{"compound": "monoclinic Sc4Te5Se", "space_group": "C2", "method": "PET-OMAD-S (machine-learned potential)", "shear modulus (Hill average) [GPa]": 24.89, "Young's modulus (Hill average) [GPa]": 64.38, "highest zone-centre vibration of the computed cell [cm⁻¹]": 268.9, "energy of mixing from Sc2Se3 and Sc2Te3 in the R-3c structure [meV/atom]": 9.135, "Poisson's ratio (Hill average)": 0.293, "longitudinal speed of sound in a polycrystal [km/s]": 4.021}
{"compound": "tetragonal In3AlBi4", "space_group": "P-4m2", "method": "PET-OMat-S (machine-learned potential)", "shear modulus (Hill average) [GPa]": 15.26, "Young's modulus (Hill average) [GPa]": 39.57, "elastic constant C11 [GPa]": 56.58, "elastic constant C12 [GPa]": 15.14, "elastic constant C13 [GPa]": 25.45, "elastic constant C33 [GPa]": 46.44}
{"compound": "monoclinic K2AuCuS2", "space_group": "C2/m", "method": "PET-OMat-S+D3(BJ) (machine-learned potential)", "shear modulus (Hill average) [GPa]": 8.86, "Young's modulus (Hill average) [GPa]": 23.31, "Poisson's ratio (Hill average)": 0.315, "longitudinal speed of sound in a polycrystal [km/s]": 2.850, "transverse speed of sound in a polycrystal [km/s]": 1.481, "elastic Debye temperature [K]": 163.3}
{"compound": "tetragonal MgAg2SnS4", "space_group": "P-42m", "method": "rVV10", "shear modulus (Hill average) [GPa]": 13.78, "Young's modulus (Hill average) [GPa]": 38.10, "elastic constant C11 [GPa]": 63.23, "elastic constant C12 [GPa]": 49.26, "elastic constant C13 [GPa]": 48.42}
{"compound": "hexagonal ZrNbRuN3", "space_group": "P6322", "method": "MACE-MPA-0 (machine-learned potential)", "shear modulus (Hill average) [GPa]": 108.9, "Young's modulus (Hill average) [GPa]": 290.1, "elastic constant C11 [GPa]": 452.1, "elastic constant C12 [GPa]": 212.7, "elastic constant C13 [GPa]": 189.5, "elastic constant C33 [GPa]": 507.5}
{"compound": "tetragonal YZr2Rh3", "space_group": "P4/mmm", "method": "PET-OMAD-S (machine-learned potential)", "shear modulus (Hill average) [GPa]": 34.39, "Young's modulus (Hill average) [GPa]": 95.11, "elastic constant C11 [GPa]": 171.3, "elastic constant C12 [GPa]": 125.5, "elastic constant C13 [GPa]": 110.9, "elastic constant C33 [GPa]": 178.5}
{"compound": "orthorhombic W3Pt6CoCu2", "space_group": "Cmmm", "method": "SevenNet-l3i5 (machine-learned potential)", "shear modulus (Hill average) [GPa]": 90.05, "Young's modulus (Hill average) [GPa]": 239.9, "highest zone-centre vibration of the computed cell [cm⁻¹]": 213.1, "energy of mixing from WPt2Cu and WPt2Co in the P4/mmm structure [meV/atom]": 5.159, "Poisson's ratio (Hill average)": 0.332, "longitudinal speed of sound in a polycrystal [km/s]": 4.451}
{"compound": "monoclinic La2TaNbO8", "space_group": "Cm", "method": "SevenNet-0 (machine-learned potential)", "shear modulus (Hill average) [GPa]": 54.66, "Young's modulus (Hill average) [GPa]": 141.0, "highest zone-centre vibration of the computed cell [cm⁻¹]": 783.2, "energy of mixing from LaTaO4 and LaNbO4 in the Cmc21 structure [meV/atom]": 0.652, "Poisson's ratio (Hill average)": 0.290, "longitudinal speed of sound in a polycrystal [km/s]": 5.268}
{"compound": "Mg4CdO5", "space_group": "I4/m", "method": "PBEsol", "shear modulus (Hill average) [GPa]": 98.58, "Young's modulus (Hill average) [GPa]": 244.1, "elastic constant C11 [GPa]": 273.8, "elastic constant C12 [GPa]": 92.06, "elastic constant C13 [GPa]": 100.8}
{"compound": "MnNiCu2", "space_group": "I-4m2", "method": "MACE-MPA-0 (machine-learned potential)", "shear modulus (Hill average) [GPa]": 63.41, "Young's modulus (Hill average) [GPa]": 165.9, "elastic constant C11 [GPa]": 183.0, "elastic constant C12 [GPa]": 118.2, "elastic constant C13 [GPa]": 124.0, "elastic constant C33 [GPa]": 200.2}
{"compound": "monoclinic magnesium tantalate", "space_group": "C2/m", "method": "PBEsol", "shear modulus (Hill average) [GPa]": 48.28, "Young's modulus (Hill average) [GPa]": 127.4, "Poisson's ratio (Hill average)": 0.319, "longitudinal speed of sound in a polycrystal [km/s]": 5.016, "transverse speed of sound in a polycrystal [km/s]": 2.587, "elastic Debye temperature [K]": 373.3}
{"compound": "Hg3Zn3Se2S2Te2", "space_group": "Cm", "method": "PBEsol", "shear modulus (Hill average) [GPa]": 19.27, "Young's modulus (Hill average) [GPa]": 51.74, "highest zone-centre vibration of the computed cell [cm⁻¹]": 293.4, "energy of mixing from Hg3Zn3Se4Te2 and Hg3Zn3S4Te2 in the Cm structure [meV/atom]": -6.527, "Poisson's ratio (Hill average)": 0.342, "longitudinal speed of sound in a polycrystal [km/s]": 3.450}
{"compound": "hexagonal Ca2Zn2SiAs", "space_group": "P-6m2", "method": "PET-OMAD-S (machine-learned potential)", "shear modulus (Hill average) [GPa]": 35.16, "Young's modulus (Hill average) [GPa]": 86.77, "elastic constant C11 [GPa]": 130.2, "elastic constant C12 [GPa]": 42.45, "elastic constant C13 [GPa]": 29.79, "elastic constant C33 [GPa]": 61.80}
{"compound": "monoclinic YBiO4", "space_group": "P2/c", "method": "PET-OMat-S+D3(BJ) (machine-learned potential)", "shear modulus (Hill average) [GPa]": 52.09, "Young's modulus (Hill average) [GPa]": 136.2, "Poisson's ratio (Hill average)": 0.308, "longitudinal speed of sound in a polycrystal [km/s]": 4.993, "transverse speed of sound in a polycrystal [km/s]": 2.632, "elastic Debye temperature [K]": 369.6}
{"compound": "triclinic RbGaBrCl2", "space_group": "P1", "method": "PBEsol", "shear modulus (Hill average) [GPa]": 3.03, "Young's modulus (Hill average) [GPa]": 7.99, "highest zone-centre vibration of the computed cell [cm⁻¹]": 353.1, "energy of mixing from RbGaCl3 and RbGaBr3 in the C2/m structure [meV/atom]": 0.582, "Poisson's ratio (Hill average)": 0.319, "longitudinal speed of sound in a polycrystal [km/s]": 1.936}
{"compound": "trigonal Al3As2Sb", "space_group": "P3m1", "method": "PET-OMat-S+D3(BJ) (machine-learned potential)", "shear modulus (Hill average) [GPa]": 34.97, "Young's modulus (Hill average) [GPa]": 89.03, "elastic constant C11 [GPa]": 117.2, "elastic constant C12 [GPa]": 40.71, "elastic constant C13 [GPa]": 35.47, "elastic constant C33 [GPa]": 130.4}